Calculated properties

ReTiS$_4$ [P-6m2] (pressure: 2 GPa) was studied in r2SCAN+rVV10, where its net magnetic moment equals 0.14 μB/atom.
Within SevenNet-l3i5 (machine-learned potential), WVO$_5$ [Pmn2$_1$] is found to have a lowest optical phonon at the zone centre (negative if imaginary) of 32.73 cm⁻¹.